compound	space group	case	theory	nearest-neighbor distance averaged over all atoms [Å]	film thickness (nucleus to nucleus) [Å]	closest atom–atom distance [Å]
intermetallic Cu3Zn	Pmmm	(110) slab, 8.4 Å thick film	PBEsol	2.527	6.609	2.515